Simulation summary

compound; case; theory; remark; result
pristine W(110); "reaction [C5H7O2]* + Mo(cht)(CO)3 → [C5H7O2]Mo(cht)(CO)2* + CO (Mo(cht)(CO)3 = tricarbonyl(cycloheptatriene)molybdenum) at a full inhibitor layer of acetylacetone (enol) (bound by Hacac → C5H7O2* + ½ H2; 2.7 per nm²), slab cell with a surface area of 1.48 nm²"; rev-vdW-DF2//r2SCAN+rVV10; not checked against measurements; overall energy change of reaction from isolated reactants to isolated products 2.24 eV
surface reaction CH₃CH(CH)NC(CH₃)O_ads → CH₃CH(C)NC(CH₃)O_ads + H_ads on single-crystal Co(0001); -; rev-vdW-DF2; not checked against measurements; energy change of the surface reaction, each species adsorbed on its own -0.13 eV
amorphous HfO2 with 6.7 OH per nm²; "reaction O-H* + HfCp2Cl2 → O-Hf(C5H5)Cl2* + CpH (HfCp2Cl2 = dichlorobis(cyclopentadienyl)hafnium) at a full inhibitor layer of acetic acid (bound by AcOH + OH* → C2H3O2* + H2O; 6.7 per nm²), less one molecule per cell,, 1.19 nm² cell"; ωB97M-V//r2SCAN+rVV10; "not checked against measurements; a surface atom is drawn up, over an unknown barrier; one patch of a glass that a learned potential made"; "reaction energy from the separated reactants to the adsorbed products -1.07 eV; overall energy change of reaction from isolated reactants to isolated products -0.60 eV"
reaction tmm* + O* → CH2C(CH)CH2* + OH* on Ru(10-11); tmm: trimethylenemethane; optB88-vdW//rev-vdW-DF2; not checked against measurements; energy change of the surface reaction, each species adsorbed on its own 0.51 eV
H/Si(111); reaction H* + H* → H2(g) (recombinative desorption) at two neighbouring top atoms (Si-H and Ge-H), lateral cell area of 1.15 nm²; rev-vdW-DF2//r2SCAN+rVV10; not checked against measurements; "ΔE_rxn (separated products) 1.97 eV; reaction energy ΔE before by-product desorption, products adsorbed 1.91 eV; product desorption energy 0.06 eV"
surface decomposition of (CH₃)₃CNH* to (CH₃)₃CN* + H* on the Si termination of TaSi₂(101̄2); -; r2SCAN+rVV10//rev-vdW-DF2; not checked against measurements; energy change of the surface reaction, each species adsorbed on its own 0.09 eV
reaction Ir(EtCp)(chd)* + O* → Ir(cyclo[C(CHCH3)CHCHCHCH])(chd)* + OH* on Ir(211); chd: 1,3-cyclohexadiene; rev-vdW-DF2; this method puts whole depositions too far uphill; energy change of the surface reaction, each species adsorbed on its own -0.88 eV
amorphous SiO2 with 4.1 OH per nm²; "reaction O-H* + AlMe2(OiPr) → O-AlMe(OiPr)* + CH4 (AlMe2(OiPr) = isopropoxodimethylaluminium) at a full inhibitor layer of acetic acid (bound by AcOH + OH* → C2H3O2* + H2O; 3.4 per nm²), 1.45 nm² cell"; optB88-vdW//r2SCAN+rVV10; "not checked against measurements; one patch of a glass that a learned potential made; the slab has a lower form"; reaction energy from the separated reactants to the adsorbed products -2.67 eV